Calculated properties

[HSE06 on r²SCAN geometries] Si-doped cubic BN (F-43m) with 1.56% of the B sites substituted (1.3×10²¹ cm⁻³), neutral dopants in a periodic supercell, undoped r2SCAN lattice parameters, without SOC (remark: not checked against measurements): EF relative to the CB edge = 0.494 eV
[RPBE] Co (Fm-3m, No. 225), S_{i}, ferromagnetic, energetically preferred site, S with 6 Co neighbors: S vibrational energy ħω (lowest of three modes, frozen host lattice) = 52 meV, S vibrational energy ħω (middle of three modes, frozen host lattice) = 52 meV, highest vibrational mode energy ħω of S (host atoms fixed) = 52 meV
[PBEsol ΔSCF on r²SCAN+rVV10 geometries] amorphous HfO2 with 6.7 F atoms/nm², surface Hf atom (bonded to 3 O and 3 F, and to O of the adsorbate; 2.7 Å below the adsorbate-free surface's top heavy atom) beside intact adsorbed MeOH, adsorbed at an areal density of 0.84/nm² (remark: its lab check passed, but had no case like this; one small patch, and a learned potential made the glass; the surface is metastable, as it has a lower form; its calibration, in a metal, may not carry over; a bond of the surface opens; less sure for a transition metal in a compound): Hf 4f7/2 BE (vs. E_vac of the adsorbate-free surface, one-point calibration to experiment) = 22.19 eV
[rev-vdW-DF2 with HSE06 band edges] 2H-MoTe2, K_{i}, chemical potentials referenced to the elemental phases (remark: a lower state may be missing; not converged with the cell's size; not checked against measurements): defect formation enthalpy with the Fermi energy at midgap = 0.95 eV, thermodynamically stable charge state at EF = E_VBM + Eg/2 = 1 e
[harmonic transition-state theory on r²SCAN+rVV10//rev-vdW-DF2] the reaction Al(Me-amd)Cl2* → Al(Me-amd)Cl* + Cl* on Al-terminated Ni2Al3(10-11), Me-amd: N,N'-dimethylacetamidinate (remark: the same calculation in rev-vdW-DF2 missed its lab check on barriers; the barrier may be far too high, as the path may not begin at the reactant's lowest pose): 200 °C forward rate constant, log10(k/s⁻¹) = 6.6, 300 °C forward rate constant, log10(k/s⁻¹) = 8.0, 400 °C forward rate constant, log10(k/s⁻¹) = 8.9, log10(k_rev/s⁻¹) at 300 °C, per site at unit coverages = 4.2, log10 of the reactive sticking coefficient at 300 °C = 0.0
[B2GP-PLYP-D3(BJ)//ωB97X-D3(BJ)] gas-phase dissociation PdCpH → PdH + Cp (remark: not checked against measurements): energy required to break the bond at T = 0 K = 2.30 eV
[transition-state theory on r²SCAN+rVV10 with PBEsol's prefactor] single ruthenium adatom at the Mn-substituted A step (square microfacet) of Ru(0001), Mn in every third edge site (remark: this method missed its lab check on barriers; the added element's arrangement is assumed): hop-over (roll-over) step-descent rate per path at 25 °C = 0.0021 s⁻¹, hop-over (roll-over) step-descent rate per path at 100 °C = 2.2 s⁻¹, hop-over (roll-over) step-descent rate per path at 250 °C = 6100 s⁻¹, hop-over (roll-over) step-descent rate per path at 400 °C = 500000 s⁻¹
[r²SCAN+rVV10] Si0.5Ge0.5(100)-(2×1) with its dimer atoms each bearing one Cl, etch step (*Si)GeCl3 + Cl(g) → *Si• + GeCl4(g) (Cl• breaking the last Ge-Si back bond, from the Ge side; once the site has reacted with 2 Cl2), initial bond lengths at one Ge site: Ge–Cl 2.17, 2.17, 2.17 Å, Ge–Si 2.52 Å, cell area 1.22 nm² (remark: includes the strain of a crowded layer; one random arrangement of the alloy): zero-point correction to the activation barrier from the adsorbed state = -0.01 eV
[r²SCAN+rVV10] amorphous Hf2Si2O5N2, reaction Si-O + HBr → Si-Br + H-O of one molecule with one Si-O bond, at one 1.61 Å bond picked for a low transition state, with the attacked Si bonded to 3 O and 1 N, and the leaving O to 2 Si at an angle of 176° to the bond (remark: a learned potential made the glass; other bonds change too): zero-point vibrational energy correction for the pre-reactive complex with respect to the separated molecule and glass = 0.06 eV
[HSE06 ΔSCF on r²SCAN geometries] Ge, (Si_{Ge}–Si_{Ge}) defect complex, at the measured lattice, charge 0, atom: Ge with 1 Si at 2.41 Å and 3 Ge at 2.45 to 2.46 Å, 2.4 Å from the defect (remark: such values missed their lab check; one k-point can split like atoms by about 0.3 eV): change in germanium 2p binding energy from its perfect-crystal value = 0.01 eV
[r²SCAN+rVV10] (0001) face of beta-Si3N4 carrying 6.0 NH2 sites and 6.0 NH sites per nm², band of the wag of BH2 bonded to B and N (mixed with the twist of BH2 bonded to B and N; the higher in wavenumber of 2 such; one mode per cell) at the reacting site after the step N-H* + B2H6 → N-B2H5* + H2, lateral cell size 1.5 nm² (remark: not checked against measurements; the product may have lower forms): IR intensity per cell from the dynamic dipole normal to the surface = 30 km/mol
[HSE06 on r²SCAN geometries] amorphous InZnO_x (In/Zn = 1/5), O atom (bonded to 1 In and 3 Zn; 3.97 Å from the defect) at an O vacancy holding one H (charge -1; as H on metal; the missing O was bonded to 2 In and 1 Zn; nearest metals In at 1.7 Å, Zn at 1.8 Å, In at 2.6 Å, Zn at 2.8 Å and In at 3.0 Å) (remark: such values missed their lab check; a learned potential made the glass; it may ionize in a larger cell; metals trap two of the electrons, and in HSE06 such forms are almost never as stable as charge +1): ¹⁷O quadrupole coupling constant (C_Q) = 2.59 MHz
[PBE0-D3(BJ)//ωB97X-D3(BJ)] gas-phase silylation Co(acac)2 + SiH2Cl2 → Co(SiHCl2)(acac) + Hacac, with Hacac as the enol form of acetylacetone, Hacac: acetylacetone (enol), acac: acetylacetonate (remark: not checked against measurements; the saddle lies below the separated products): enthalpic barrier on the quartet potential energy surface at 298 K with respect to infinitely separated reactants = 125.5 kJ/mol
[RPBE ΔSCF on r²SCAN+rVV10 geometries] TiSi2(001) (Strukturbericht C54, clean surface), surface Ti atom (bonded to 8 Si, and to S of the adsorbate; 0.1 Å below the adsorbate-free surface's top heavy atom) beside reacted SF4 (split into S (on Si and Ti), 3 × F (on Ti) and F (on Si and Ti)), adsorbed at an areal density of 0.64/nm² (remark: its lab check passed, but had no case like this; the thin slab distorts; the surface is metastable, as it has a lower form; other products may be lower): titanium 2p3/2 core-electron binding energy shift (ΔCEBE) from the same level in the substrate = 0.41 eV
[LC-ωPBE-D3(BJ)/SMD//B3LYP-D4 with no outer waters] the aqueous conversion of [Fe(C9H6NO)(H2O)4]²⁺ (octahedral, sextet, ligand bound by 1 phenolic O and 1 ring N) to [Fe(C9H7NO)(OH)(H2O)4]²⁺ (octahedral, sextet, ligand bound by 1 phenolic O, protonated at ring N), balanced by liquid water; ligand, in any protonation state: 8-hydroxyquinolinate (remark: not checked against measurements; a ligand is largely a radical, so the oxidation state is only formal): ΔG⦵ at 25 °C = 24.2 kJ/mol
[r2SCAN] amorphous In-Ga-Zn oxide (In:Ga:Zn = 1:1:2), Zn atom (bonded to 4 O at 1.91 to 2.06 Å) (the higher in coupling of 2 such), defect-free, quenched sample 7 (remark: such values missed their lab check; a learned potential made the glass): ⁶⁷Zn quadrupole coupling constant (C_Q) = 31.1 MHz, quadrupolar asymmetry parameter ηQ = 0.34
[B3LYP-D4/C-PCM with 12 explicit outer waters] aqueous species Ce(C3H6NO3)(H2O)6²⁺, capped square antiprismatic, doublet, ligand bound by 1 alcohol OH, 1 amine N and 1 carboxyl O, protonated at coordinated alcohol O; ligand, in any protonation state: L-serinate: avg. d(Ce–O_carboxyl) = 2.525 Å, mean Ce–N_amine distance = 2.673 Å, mean interatomic distance from Ce to the ligand's alcoholic OH = 2.685 Å, average Ce–Ow bond distance = 2.623 Å, number of hydrogen bonds donated to outer-sphere water molecules = 12, number of H-bonds accepted by the solute from the outer waters = 5
[rev-vdW-DF2] Si(100)-(2×1), with one OH and one H on each dimer, and every OH on the same side of the row, band of the Si-O stretch of OH bonded to Si (mixed with the bend of OH bonded to Si; one mode per cell) at the reacting site after the step O-H* + HfCl4 → O-HfCl3* + HCl, 1.2 nm² cell (remark: not checked against measurements; the product may have lower forms): IR intensity per cell from the dynamic dipole normal to the surface = 30 km/mol
[r²SCAN+rVV10] (101) surface of α-cristobalite SiO2 with 4.9 Q³ silanols/nm², band of the rock of CH3 bonded to N (the higher in wavenumber of 2 such; one mode per cell) at the reacting site after the step O-HfCl3* + Me2NNH2 → O-HfCl2(NHNMe2)* + HCl (earlier: HfCl4 binds at O-H and loses Cl as HCl), lateral cell size 1.6 nm² (remark: such values missed their lab check in r2SCAN+rVV10; the product may have lower forms): harmonic frequency ω = 1261 1/cm
[HSE06] Nb on Mo's site beside P on S's site in free-standing monolayer 2H-MoS2 (remark: not checked against measurements): formation energy when neutral (from bcc Nb, black P, bcc Mo and α-S) = 1.79 eV
[HSE06] monoclinic P21/c Hf0.5Zr0.5O2 co-doped with Sr (6.25%) and Nb (12.5%) on the cation sublattice, fully relaxed, single Hf13Zr13Nb4Sr2O64 SQS (remark: not checked against measurements): smallest of the three pseudocubic lattice parameters = 5.156 Å, intermediate pseudocubic lattice parameter = 5.201 Å, longest pseudocubic lattice parameter = 5.321 Å
[r2SCAN] c-In2O3, (C_{O}–Mo_{In}) defect complex, ground-state structure at each charge state q (remark: not checked against measurements): lowest principal value of the defect elastic dipole, q = +1, Fermi energy at the valence-band maximum (expansion positive) = -3.3 eV, middle eigenvalue of the elastic dipole tensor, charge state +1, EF at the valence band maximum (positive for lattice expansion) = -1.7 eV, highest elastic dipole principal value for the defect with charge +1, Fermi level at the top of the valence band (expansion positive) = 0.4 eV
[r2SCAN] amorphous In-Ga oxide (In:Ga = 1:1), O atom (bonded to 1 In and 2 Ga at 1.84 to 2.11 Å), defect-free, quenched sample 7 (remark: such values missed their lab check; a learned potential made the glass): ¹⁷O quadrupole coupling constant (C_Q) = 5.95 MHz, quadrupolar asymmetry parameter ηQ = 0.53
[r2SCAN] m-ZrO2, (Cl_{O}–La_{Zr}) defect complex, O site (3 × Zr, 2.05–2.16 Å), q = +2 (remark: such values missed their lab check, which had only other elements): initial-state Zr 3d BE shift vs. pristine bulk (one atom, 2.9 Å from defect center) = 0.62 eV, initial-state Zr 3d BE shift vs. pristine bulk (one atom, 3.0 Å from defect center) = 0.42 eV, initial-state Zr 3d BE shift vs. pristine bulk (one atom, 3.3 Å from defect center) = 0.54 eV